We ran DFT-r2SCAN on a Ga atom (bonded to 4 O at 1.81 to 1.91 Å) (the higher in coupling of 2 such) in a-InGaZnO₄ obtained at a quenching rate of 270 K ps⁻¹ (defect-free, quenched sample 6) (remark: such values missed their lab check; a learned potential made the glass) and found that its C_Q (e²qQ/h) of ⁷¹Ga is 18.4 MHz and its EFG asymmetry parameter η is 0.66. When a Ga atom (with a share of the trapped electrons; neighbours O at 1.84, 1.92 and 1.94 Å; nearest metal Ga at 2.47 Å; 1.61 Å from the defect) at an O vacancy (charge 0; the missing O was bonded to 3 Ga; nearest metals Ga at 1.6 Å, Ga at 1.6 Å, Ga at 2.4 Å, Ga at 3.2 Å and Zn at 3.4 Å) in a-InGaZnO (In:Ga:Zn = 1:2:1) is calculated with HSE06 on r2SCAN geometries (remark: such values missed their lab check; a learned potential made the glass; the sign means little, as η is near 1), the C_Q (e²qQ/h) of ⁷¹Ga is -19.6 MHz and the EFG asymmetry parameter η is 0.89. When a Ga atom (bonded to 5 O; 3.54 Å from the defect) at an O vacancy (charge +2; the missing O was bonded to 3 Ga; nearest metals Ga at 2.1 Å, Ga at 2.4 Å, Ga at 3.0 Å, Ga at 3.2 Å and Ga at 3.5 Å) in glassy Ga₂O₃ is calculated with DFT-r2SCAN (remark: such values missed their lab check; a learned potential made the glass; the structure isn't a minimum in HSE06; includes a lasting rearrangement of the glass), the C_Q (e²qQ/h) of ⁷¹Ga is -11.4 MHz and the EFG asymmetry parameter η is 0.89. We ran HSE06 on r2SCAN geometries on a Ga atom (bonded to 4 O; 3.89 Å from the defect) at an O vacancy holding one H (charge +1; as H on metal; the missing O was bonded to 3 Ga; nearest metals Ga at 1.8 Å, Ga at 2.0 Å, Ga at 2.2 Å, Ga at 3.1 Å and Zn at 3.1 Å) in a-InGaZnO (In:Ga:Zn = 1:4:1) (remark: such values missed their lab check; a learned potential made the glass; the sign means little, as η is near 1) and found that its C_Q (e²qQ/h) of ⁷¹Ga is 11.7 MHz. When a Ga atom (bonded to 4 O; 3.27 Å from the defect) at an O vacancy (charge 0; the missing O was bonded to 2 In and 1 Ga; nearest metals In at 1.6 Å, Ga at 1.9 Å, In at 2.0 Å, Ga at 3.2 Å and Ga at 3.2 Å) in a-InGaZnO (In:Ga:Zn = 1:3:2) is calculated with HSE06 on r2SCAN geometries (remark: such values missed their lab check; a learned potential made the glass), the C_Q (e²qQ/h) of ⁷¹Ga is 21.6 MHz. We ran DFT-r2SCAN on a Ga atom (with a share of the trapped electrons; neighbours O at 1.88, 1.90 and 1.91 Å; nearest metal Ga at 2.44 Å; 1.65 Å from the defect) at an O vacancy (charge 0; the missing O was bonded to 3 Ga; nearest metals Ga at 1.5 Å, Ga at 1.6 Å, Ga at 2.2 Å, Ga at 3.4 Å and Ga at 3.7 Å) in amorphous Ga-Zn oxide (Ga:Zn = 5:1) (remark: such values missed their lab check; a learned potential made the glass) and found that its C_Q (e²qQ/h) of ⁷¹Ga is -32.6 MHz and its EFG asymmetry parameter η is 0.25. When a Ga atom (bonded to 4 O; 3.35 Å from the defect) at interstitial H (charge -1; as a hydroxyl; nearest metals Ga at 2.5 Å, In at 2.6 Å, Ga at 2.8 Å, In at 3.2 Å and In at 3.3 Å) in a-In-Ga-O (cation ratio In:Ga = 1:1) is calculated with LAK on r2SCAN geometries (remark: such values missed their lab check; a learned potential made the glass; metals trap two of the electrons, and in HSE06 such forms are almost never as stable as charge +1), the C_Q (e²qQ/h) of ⁷¹Ga is -23.5 MHz.